Simulation summary

Compound, Space group, System, Method, Remark, Result
ZrGe2N4, Cc, -, PBEsol, doubtful: two programs disagree under PBEsol, formation energy from the elements -0.57 eV per atom
Ga6 Mn1 Zn6, "C2/m, no. 12", -, PBEsol, -, formation energy from the elements 0.01 eV per atom
Ag2 S1 Te3 Y2, "Cm, no. 8", -, PET-OMat-S (machine-learned potential), -, formation energy from the elements -1.03 eV per atom
Ru1 Ta1 Ti1 W1(110), "P4mm, no. 99", 4.4 Å thick, r2SCAN, -, average nearest-neighbor distance 2.563 Å; distance between the top and bottom atomic planes of the slab 2.124 Å; smallest interatomic separation 2.532 Å
Ge1 Pt2 Sr1 Zn1, -, "thin (100)-oriented layer, thickness ≈ 9 Å, indices referred to the ordered cell", PBEsol, -, electron work function 3.83 eV
LaCoGe2, Cmcm, "(001) surface, 6.3 Å film", HISS, -, theoretical E_gap 0.00 eV
N4 Ti3 V3 Zr2, "Pm, no. 6", -, r2SCAN, -, a 5.119 Å; b-axis length 3.003 Å; cell parameter along the c axis 9.726 Å
Pb3SeTe2, P4/nmm, "(001) surface, 18.8 Å film", PBEsol, doubtful, surface energy 0.24 J m-2
Br6 Mg2 Mn1, "P-31m, no. 162", -, PBEsol+DMFT, -, theoretical E_gap 4.48 eV
In7AsSb6, Cm, -, LDA, -, density of states N(E) averaged over approximately E_F ± 0.4 eV 0.075 states/eV per atom
In1 Pd1 Sr1(10-10), "P-62m, no. 189", 13.0 Å thick, PBEsol, -, surface energy 0.84 J m-2
Fe4 Ti1 Zn1, "F-43m, no. 216", "Ag_Zn, on 1 of 4 sublattice sites", r2SCAN, doubtful, density of states N(E) averaged over approximately E_F ± 0.4 eV 0.711 states/eV per atom; spin polarization ratio near the Fermi energy -46.65 %; total spin magnetic moment of the cell 31.61 μ_B; maximum site-projected spin moment 2.547 μ_B
Ir2 Mo1(101), "I41/amd, no. 141", 7.6 Å thick, r2SCAN, -, surface energy 3.42 J m-2
Bi3 In1 S1 Se1 Te4, "Cm, no. 8", -, LDA, doubtful: the gap is so narrow that the bands may be inverted, average electron effective mass 0.18 m₀
Ca2LaAg2Ge2, R-3m, "(11-20) surface, 4.6 Å film", PBEsol, -, density of states N(E) averaged over approximately E_F ± 0.2 eV 0.632 states/eV per atom
Al2 Fe1 Li1 O6(010), "C2/m, no. 12", 4.2 Å thick, PET-OMat-S+D3(BJ) (machine-learned potential), not the ground state, surface energy 1.75 J m-2
Ca1 O8 V3(110), "C2/m, no. 12", 9.3 Å thick, r2SCAN, -, maximum site-projected spin moment 0.625 μ_B
Fe1 Hf2 Pt1 Sb2(110), "I-42d, no. 122", 8.8 Å thick, vdW-DF-cx, doubtful: it includes the strain energy of another functional's geometry, surface energy 1.97 J m-2
Sn5As4P, I4/mmm, -, MACE-MPA-0 (machine-learned potential), -, atomic volume 23.4 Å3/atom
Rh1 Ti1 Zn1, "P-3m1, no. 164", -, PET-MAD-S 1.6 (machine-learned potential), -, wavenumber of the lowest-lying optical phonon at the Brillouin zone centre (negative if imaginary) 93.39 1/cm
Co2 Ru1 Ta1(100), "I4/mmm, no. 139", 9.2 Å thick, PBEsol, -, density of states N(E) averaged over approximately E_F ± 0.2 eV 1.296 states/eV per atom
Al1 Au1 S2, "R-3m, no. 166", -, PET-OMat-S+D3(BJ) (machine-learned potential), without LO-TO splitting, top zone-centre optical mode 473 1/cm
Cu10 Mg1 Sr1, "Pmmm, no. 47", "V_Cu[0] (site 2 of 5), supercell size: 24 atoms", LDA, -, density of states N(E) averaged over approximately E_F ± 0.4 eV 0.331 states/eV per atom
Ag1 Te6 Ti3(11-20), "R-3, no. 148", 9.8 Å thick, HSE12s, -, theoretical E_gap 0.00 eV
TlSbP2S6, P21, "Cd substituting for Tl, 1 in 4", r²SCAN+rVV10, doubtful: it includes the strain energy of another functional's geometry, substitution energy E_sub 1.25 eV
Ag2 Au4 Pd5(100), "P-1, no. 2", 9.5 Å thick, HSE06, -, density of states N(E) averaged over approximately E_F ± 0.2 eV 0.274 states/eV per atom
Ca3 O9 Sc1 Ti2, "P-3m1, no. 164", -, r2SCAN, -, formation energy from the elements -3.23 eV per atom
RhIr3, Fmmm, -, LDA, -, theoretical E_gap 0.00 eV
N3 Nb1 Sr2, "C2/c, no. 15", "Ir_Nb, on 1 of 4 sublattice sites", LDA, doubtful: it includes the strain energy of another functional's geometry, substitution energy E_sub 5.03 eV
Rb3PtH5, P4/mbm, "neutral H vacancy (6-fold site), 36-atom cell, from the pure elements", r²SCAN+D3(BJ)-ATM, doubtful: it includes the strain energy of another functional's geometry, ΔE_f 1.11 eV
MgY2ScC, P4/mmm, "Hf substituting for Sc, 1 in 6", HLE17, -, density of states N(E) averaged over approximately E_F ± 0.4 eV 0.864 states/eV per atom
Hf2CrRh, P4/mmm, -, r2SCAN, -, a 3.218 Å; cell parameter along the c axis 6.525 Å